1. Cu12Sb4S13 (I-43m): DFT (r2SCAN) DOS at E$_F$ 0.60 per eV per atom
2. ZrTi2C2 (R-3m): DFT (r2SCAN) DOS at E$_F$ 0.58 per eV per atom